Simulation summary

ordered Ge0.5Si0.5O2 (P2_1, #4), phosphorus replacing oxygen (site 1 of 4), 1 in 16 by DFT-LDA => total spin magnetic moment of the cell 1 μB, largest on-site spin moment 0.365 μB
ilmenite-type MgMnO3, neutral manganese interstitial, 40-atom cell by r2SCAN meta-GGA => total spin magnetic moment of the cell 4.999 μB, largest on-site spin moment 3.353 μB